- CrNbN2 [P-6m2]: MACE-MPA-0 (machine-learned potential) (remark: not the ground state; without LO-TO splitting) highest zone-center phonon 508 cm-1
- diamond-cubic germanium [Fd-3m]: PET-OMat-S (machine-learned potential) (remark: without LO-TO splitting) highest zone-center phonon 277 cm-1 [measured: highest zone-centre phonon 300.7 cm⁻¹ (diamond, single crystal, 298 K, Raman scattering)]
- CdPt7 [Fm-3m]: GFN1-xTB (tight binding) (remark: without LO-TO splitting) highest zone-center phonon 159 cm-1
- fluorite-type nickel disilicide, (001) biaxial strain, ε = -1.5%: PBE (remark: without LO-TO splitting) highest zone-center phonon 330 cm-1
- MnCo2Pt3Ni2 [P4mm]: MACE-MPA-0 (machine-learned potential) (remark: without LO-TO splitting) highest zone-center phonon 223 cm-1
- wurtzite aluminum phosphide [P63mc]: PBE (remark: without LO-TO splitting) highest zone-center phonon 426 cm-1
- Cd4TeS3 [P-43m], +2.4% [111] uniaxial strain, lateral dimensions fixed: PBEsol (remark: without LO-TO splitting) highest zone-center phonon 257 cm-1
- Ga5BN4As2 [P3m1]: PET-MAD-S 1.6 (machine-learned potential) (remark: without LO-TO splitting) highest zone-center phonon 868 cm-1
- YInN2 [P-3m1]: r2SCAN (remark: without LO-TO splitting) highest zone-center phonon 596 cm-1
- Al3P2As [P3m1]: PBE (remark: without LO-TO splitting) highest zone-center phonon 427 cm-1
- Nb2CTi [R-3m]: SevenNet-0 (machine-learned potential) (remark: without LO-TO splitting) highest zone-center phonon 599 cm-1
- AgAuTe [Cmcm], -3% axial strain in the [001] direction: PET-OMat-S+D3(BJ) (machine-learned potential) (remark: doubtful: it relaxed to a cell whose proportions differ from the given one's by over 8%; without LO-TO splitting) highest zone-center phonon 183 cm-1